First-principles data

V₂MoO₇ [P2₁/c, no. 14] by r²SCAN+U+rVV10 → calculated minimum vertical gap between the valence and conduction bands 0.95 eV
MoSi₂O₆ [C2/m, no. 12], spin polarisation off by r²SCAN+rVV10 → crystallographic density D_x 3.76 g cm⁻³, cohesive energy (E_coh) 6.27 eV atom⁻¹, density of states at the Fermi level 0.401 per eV per atom
Mn₃TiN₃ [P4/mmm, no. 123] by DFT-r2SCAN → cell volume per atom 10.2 Å³ per atom
AgCu₂AsS₄ [Pmn2₁, no. 31], (230)-oriented surface by r²SCAN+rVV10 (remark: perhaps lowered by a distortion) → specific surface energy 0.44 J m-2
MoNi2Cu [C2/m] by DFT-r2SCAN → formation enthalpy 0.00 eV atom⁻¹
SrTiC [P4/nmm, no. 129] by DFT-r2SCAN → crystallographic density D_x 3.14 g cm⁻³, ΔE vs. competing phases 32 meV/atom, cohesive energy (E_coh) 5.32 eV atom⁻¹, density of states at the Fermi level 0.35 per eV per atom
Mg₂HgNi₃O₆ [R3̄m, no. 166] by r²SCAN+U → crystallographic density D_x 6.99 g cm⁻³, ΔE vs. competing phases 27 meV/atom
Ag2IrWO6 [P-1] by DFT-r2SCAN (remark: the magnetic order is undecided) → net magnetization 0.02 μB per atom